DFT results

compound, case, method, remark, result
amorphous HfO2 with 6.7 OH per nm², "reaction O-H* + GaCl3 → O-GaCl2* + HCl, 1.19 nm² cell, gas at 10 Pa", transition-state theory on r2SCAN+rVV10, this method missed its lab check on sticking probabilities; a lower path may exist; an upper limit; includes a surface proton's move; one patch of a glass that a learned potential made; the products lie above the transition state; the saddle covers only an earlier part of the step; with estimated vibrations, "Arrhenius Ea of the reaction from the adsorbed state at 250 °C 1.19 eV; log₁₀ of the Arrhenius prefactor for the surface reaction starting from the adsorbed state, in s⁻¹, at 250 °C 12.3; decadic logarithm of the rate coefficient in s⁻¹ for reaction out of the adsorbed state at 250 °C 0.8"
bare TiN(100), "reaction [C6H5O3P]H* + MoCl5 → [C6H5O3P]MoCl4* + HCl at a full inhibitor layer of phenylphosphonic acid (bound by PhPO3H2 → PC6H6O3* + ½ H2; 4.5 per nm²), 1.78 nm² cell, gas at 10 Pa", transition-state theory on r2SCAN+rVV10, "not checked against measurements; each molecule is taken to wait as the bound ion; from a constrained structure, not a true saddle; the adsorbed precursor is ionized, so this holds only at about one per cell; the final products' energy is unknown; with estimated vibrations", "lg(r_net / s⁻¹) per site, competing pathways excluded, T = 250 °C -21.5; lg(r_net / s⁻¹) per site, competing pathways excluded, T = 400 °C -14.4; lg(r_net / s⁻¹) per site, competing pathways excluded, T = 550 °C -11.5"